First-principles data

With r²SCAN on r²SCAN+rVV10 geometries, we obtain for a C atom (bonded to 2 H, O and C) of intact adsorbed EtOH on amorphous HfO₂ with a surface fluorine density of 6.7 nm⁻² (adsorbate coverage of 0.84 per nm²) (remark: one small patch, and a learned potential made the glass; the surface is metastable, as it has a lower form; a bond of the surface opens) an initial-state Bader charge of C (no core hole) of 0.50 e, a QTAIM charge of C in the presence of the core hole, including the hole's charge of -0.57 e and a Bader electrons gained by the adsorbate upon core-hole creation (overestimates the charge transfer) of 0.11.
With r²SCAN on r²SCAN+rVV10 geometries, we obtain for a C atom (bonded to 3 H and C; one of 6 alike) of intact adsorbed In(acac)3 on hydroxylated α-Al₂O₃(0001) surface with 15.3 bridging OH groups per nm² (adsorbate coverage of 0.73 per nm²) an initial-state Bader charge of C (no core hole) of -0.01 e, a QTAIM charge of C in the presence of the core hole, including the hole's charge of -1.12 e, a Bader electrons gained by the adsorbate upon core-hole creation (overestimates the charge transfer) of 0.08 and a full span of initial-state C 1s XPS shifts within the set of like atoms (highest − lowest) of 0.28 eV.
With r²SCAN on r²SCAN+rVV10 geometries, we obtain for a C atom (in CH3Al; bonded to 3 H and Al) of reacted AlMeCl2 (split into CH3Al (on Co) and 2 × Cl (on Co)) on adsorbate-free Co (0001) facet (adsorbate coverage of 1.19 per nm²) (remark: other products may be lower; the hole is probably overscreened in this small cell) a QTAIM charge of C in the presence of the core hole, including the hole's charge of -1.36 e and a Bader electrons gained by the adsorbate upon core-hole creation (overestimates the charge transfer) of 0.88.
With r²SCAN on r²SCAN+rVV10 geometries, we obtain for a C atom (bonded to 2 O and C) of intact adsorbed EtCOOH on clean anatase-TiO₂(101) slab (adsorbate coverage of 0.86 per nm²) an initial-state Bader charge of C (no core hole) of 1.62 e.
With r²SCAN on r²SCAN+rVV10 geometries, we obtain for a C atom (in C2H5N; bonded to 2 H and N, and to 2 Ta of the surface) of reacted SiMe2(NMe2)2 (split into C4H12NSi (on Ta), C2H5N (on Ta) and H (on Ta)) on bare Ta(110) (coverage 0.81 per nm²) (remark: other products may be lower) an initial-state Bader charge of C (no core hole) of -0.20 e, a QTAIM charge of C in the presence of the core hole, including the hole's charge of -0.93 e and a Bader electrons gained by the adsorbate upon core-hole creation (overestimates the charge transfer) of 0.65.